ZnMn<sub>3</sub>O<sub>7</sub> (No. 148); r2SCAN+U; dE_g/dP 19.3 meV/GPa; computed derivative of the band gap with respect to ln V -1.90 eV; computed V(∂E<sub>g</sub>^dir/∂V) -2.52 eV; logarithmic derivative of the magnetic moment with respect to volume 0.25; inverse volume compressibility 98.5 GPa
kieserite-type MnSeO<sub>4</sub>·H<sub>2</sub>O; r2SCAN+U; EFG tensor eigenvalue V<sub>zz</sub> for Mn 3.77 ×10²¹ V/m²; asymmetry parameter of the electric field gradient at Mn 0.26; absolute value of eQV_zz/h at the manganese nucleus 30.1 MHz; highest zero-field quadrupole resonance frequency of the Mn nuclei 8.91 MHz; EFG tensor eigenvalue V<sub>zz</sub> for H 3.17 ×10²¹ V/m²; asymmetry parameter of the electric field gradient at H 0.09
ZnMnCr<sub>4</sub>Te<sub>8</sub> (No. 216); r2SCAN+rVV10; magnetization M 1.21 μB/atom
andalusite (Al<sub>2</sub>SiO<sub>5</sub>); DFT-HSE06; computed E<sub>g</sub>^dir 6.83 eV; computed E<sub>g</sub> (with SOC) 6.83 eV; vs measured: band gap 9.2 eV (andalusite, 300 K, normal-incidence specular reflectance)